IrSb2 (P2_1/c)
functional: r2SCAN
elastic tensor component C46: -26.9 GPa

ZrMn6Al6 (Imm2)
functional: r2SCAN
4d orbital population per Zr atom (occupied states): 3.2
barycentre of the filled part of the Zr 4d band referenced to the Fermi energy: -2.15 eV
3d orbital population per Mn atom (occupied states): 5.7
barycentre of the filled part of the Mn 3d band referenced to the Fermi energy: -2.74 eV
3p orbital population per Al atom (occupied states): 2.4
barycentre of the filled part of the Al 3p band referenced to the Fermi energy: -3.40 eV

In2GaTe4 (I-42m)
functional: r2SCAN+rVV10
atomic volume: 34.6 A^3/atom

Ca2RhF8 (C2/m)
functional: r2SCAN
elastic tensor component C44: 24.9 GPa
elastic tensor component C55: 51.0 GPa
elastic tensor component C66: 13.9 GPa
elastic tensor component C15: -8.3 GPa
elastic tensor component C25: 13.3 GPa
elastic tensor component C35: 0.6 GPa

Ba2Zn2SnAs4 (C2/m)
functional: r2SCAN+rVV10
reflection dip wavelength λ_dip: 540 nm
reflectance at the dip minimum: 40 %

Na2FeIO6 (P2_1/c)
functional: r2SCAN
atomic volume: 10.9 A^3/atom

Hf3IrSi3 (C2/m)
functional: r2SCAN
N(EF) including spin-orbit coupling: 0.40 per eV per atom
cohesive energy Ec including the spin-orbit interaction: 6.43 eV/atom

LiYPt2Ga2 (P-3m1)
functional: r2SCAN
reflection dip wavelength λ_dip: 420 nm
reflectance at the dip minimum: 39 %

WO3 (Pbcm)
functional: r2SCAN + spin-orbit coupling
magnitude of the valence-band spin splitting: 0.00 meV
valence-band spin-splitting coefficient α: 0.00 eV Å
conduction-band spin splitting Δc: 0.00 meV
spin-splitting strength α in the conduction band: 0.00 eV Å

ScInTeO6 (P312)
functional: r2SCAN
elastic tensor component C11: 310 GPa
elastic tensor component C12: 149 GPa
elastic tensor component C13: 105 GPa
elastic tensor component C33: 199 GPa
elastic tensor component C44: 87.4 GPa
elastic tensor component C15: -0.1 GPa

Ba2V4Te3O18 (C2/c)
functional: r2SCAN
E_above_hull: 0.0 meV per atom
cohesive energy: 5.25 eV/atom
mass per unit volume: 4.62 g/cm³
ΔEf with SOC: -2.252 eV/atom

YScP2 (P4/mmm)
functional: HSE06
calculated energy band gap: 0.00 eV